First-principles data

Calculations on a neutral missing Mo atom (V_Mo) (site 3 of 3) in TiMo₃Te₈ (space group Pmm2, #25) (24 atoms per supercell) with r2SCAN+rVV10 yield an average outward movement of the atoms coordinating the defect site of 0.067 Å and a greatest distance moved by any host atom of 0.230 Å.

With r2SCAN meta-GGA, we obtain for neutral antisite Pd on the Sn sublattice (Pd_Sn) in Pd₆Sn₂Te (space group P6̄2m, #189) (27 atoms per supercell) an average outward movement of the atoms coordinating the defect site of -0.011 Å and a greatest distance moved by any host atom of 0.341 Å.